Calculated properties

PW91 gives S on the N site ($\mathrm{S_{N}}$) in MoN [P6$_3$/mmc, No. 194] (1 in 16) a DOS near E$_F$ (about ±0.4 eV) of 0.450 states/eV per atom. DFT-PBE gives the (010) surface of HfTiSi2 [Pmc21] (15.4 Å film) a DOS near E$_F$ (about ±0.2 eV) of 0.628 states/eV per atom. DFT (LDA) gives a neutral Sc-site vacancy ($\mathrm{V_{Sc}}$) (site 1 of 2) in Y$_2$Sc$_3$N$_5$ [R-3m, No. 166] (30-atom cell) a mean outward relaxation of the nearest neighbours around the defect of 0.171 Å and a maximum host-atom displacement of 0.174 Å. DFT-PBE predicts that the (11-20) face of Cs2PtCl3I3 [R3m, No. 160] (16.1 Å thick layer) has a mean nearest-neighbor separation of 2.764 Å, a slab thickness between the outermost nuclei of 15.72 Å and a shortest interatomic distance of 2.388 Å. DFT-PBEsol predicts that Ge substituting for Si (9-fold site) in BaMg4Si3 [P4/mmm] (8.33% Ge) has a DOS near E$_F$ (about ±0.4 eV) of 0.189 states/eV per atom. HSEsol gives Ga$_4$Te$_3$Se [P3m1, No. 156] a calculated maximum gap around the Fermi energy of 0.987 eV and a calculated HOMO-LUMO gap of 0.987 eV. AM05 gives a neutral Al-site vacancy ($\mathrm{V_{Al}}$) (10-fold site) in La$_3$Al$_{11}$ [C2/m, No. 12] (28-atom cell) a DOS near E$_F$ (about ±0.4 eV) of 0.374 states/eV per atom. PBE+D3 gives ZnHgSTe (11-20) [R3m, No. 160] (4.3 Å film) an E$_{vac}$ − E$_{CBM}$ of 3.4 eV. AM05 gives N substituting for O (site 3 of 5) in Nb3HfO8 [Immm] (1 in 16) a DOS near E$_F$ (about ±0.4 eV) of 0.229 states/eV per atom. rev-vdW-DF2 gives a nanosheet of PbO [Pmn2$_1$, No. 31] (3 layers) a valence band maximum below the vacuum level of 4.8 eV. DFT-PBEsol gives YScF$_6$ [Fm-3m, No. 225] (remark: doubtful) an orientationally averaged effective hole mass (harmonic average) of 3.926 m0. DFT-PBE gives Sc$_2$YInO$_6$ [R3, No. 146] a conduction-band effective mass of 0.53 m0. PBE+D4 gives InAl$_2$PAs$_2$ [Cm, No. 8] (remark: doubtful: it includes the strain energy of another functional's geometry) a formation energy from the elements of -0.4 eV atom⁻¹. DFT-PBE gives a neutral O-site vacancy ($\mathrm{V_{O}}$) (site 2 of 4) in RhIr$_3$O$_8$ [P2/m, No. 10] (24-atom cell) a mean outward relaxation of the nearest neighbours around the defect of -0.074 Å and a maximum host-atom displacement of 0.086 Å. DFT-r2SCAN predicts that Ge4SnSiN8 [Pm] has a calculated bandgap energy of 2.1 eV. MACE-MPA-0 (machine-learned potential) gives Cd$_3$S$_2$Te (11-20) [P-3m1, No. 164] (4.0 Å film) an E$_{surf}$ of 0.1 J/m2. DFT-PBEsol predicts that Si on the N site ($\mathrm{Si_{N}}$) in nitratine (NaNO$_3$) (25% Si) has a cell spin magnetic moment of 1 μ_B and a largest atomic spin magnetic moment of 0.246 μ_B. DFT-r2SCAN gives Ta$_5$NbCN$_2$ [P1, No. 1] a formation energy from the elements of -0.9 eV atom⁻¹. PET-OMAD-S (machine-learned potential) predicts that Pb$_6$S$_5$Se [P-3m1, No. 164] has a volume per atom of 26 Å^3/atom. DFT-r2SCAN predicts that D022-TiGa$_3$ (100) [I4/mmm, No. 139] (5.7 Å film) has a DOS near E$_F$ (about ±0.2 eV) of 0.735 states/eV per atom. DFT-r2SCAN gives the (100) surface of NbAsP [C2/m] (11.9 Å film) a mean nearest-neighbor separation of 2.446 Å, a slab thickness between the outermost nuclei of 10.28 Å and a shortest interatomic distance of 2.181 Å. DFT-HSE06 predicts that a nanosheet of O1-NiO$_2$ [P-3m1, No. 164] (1 layer) has a calculated direct gap E$_g$,dir of 3.188 eV. HSE06@PBE gives ZrAs$_2$S$_6$ [P4$_2$/m, No. 84] a calculated bandgap energy of 1.8 eV. DFT-PBEsol gives MoPt2-type VPt$_2$ (001) (8.4 Å film) (remark: doubtful: it includes the strain energy of another functional's geometry) an E$_{surf}$ of 2.7 J/m2.